Calculated properties

formula & space group & functional & remark & result \\
\hline
ThFeC & P42/mmc & r2SCAN meta-GGA & - & largest atom-resolved magnetic moment 2.10 μ_B; magnetization 0.00 T; abs(P(E$_{F}$)) 0.00 %; magnetic energy difference ΔE = E$_{other}$ − E$_{FM}$ (lowest-energy other order) -171 meV per magnetic atom \\
RuAg$_{3}$Cl$_{6}$ & No. 163 & r2SCAN+rVV10 & - & largest atom-resolved magnetic moment 0.72 μ_B; magnetization 0.00 T; magnetic energy difference ΔE = E$_{other}$ − E$_{FM}$ (lowest-energy other order) -2 meV per magnetic atom \\
U$_{2}$TiC$_{2}$ & C2/m, No. 12 & r2SCAN meta-GGA & the magnetic order is undecided & largest atom-resolved magnetic moment 0.28 μ_B; magnetization 0.00 T; abs(P(E$_{F}$)) 0.00 %; magnetic energy difference ΔE = E$_{other}$ − E$_{FM}$ (lowest-energy other order) -1 meV per magnetic atom \\
CoPt$_{4}$Be$_{3}$ & I4/mmm, No. 139 & r2SCAN meta-GGA & - & largest atom-resolved magnetic moment 1.95 μ_B; magnetization 0.00 T; abs(P(E$_{F}$)) 0.00 %; magnetic energy difference ΔE = E$_{other}$ − E$_{FM}$ (lowest-energy other order) -80.9 meV per magnetic atom \\
Mn3SbAs & P3m1 & HSE06+D3 & - & largest atom-resolved magnetic moment 4.44 μ_B; magnetization 0.00 T \\
CoPtGa$_{2}$O$_{6}$ & Pcca, No. 54 & r2SCAN+U & the magnetic order is undecided & largest atom-resolved magnetic moment 2.56 μ_B; magnetization 0.00 T; magnetic energy difference ΔE = E$_{other}$ − E$_{FM}$ (lowest-energy other order) -1 meV per magnetic atom \\
Hf$_{2}$V & P$\bar{3}$m1, No. 164 & r2SCAN+D4 & - & largest atom-resolved magnetic moment 2.10 μ_B; magnetization 0.45 T; abs(P(E$_{F}$)) 17 %; magnetic energy difference ΔE = E$_{other}$ − E$_{FM}$ (lowest-energy other order) 38 meV per magnetic atom \\
MnSnS2 & Pnma & r2SCAN+rVV10 & - & largest atom-resolved magnetic moment 4.08 μ_B; magnetization 0.00 T; magnetic energy difference ΔE = E$_{other}$ − E$_{FM}$ (lowest-energy other order) -124 meV per magnetic atom \\